DFT results

1. Be2Sn2BiSb3 (space group C2): r2SCAN E_form 0.01 eV per atom
2. Cs2SiH6 (space group Fm-3m, #225): PBEsol cell volume per atom 16.2 Å³/atom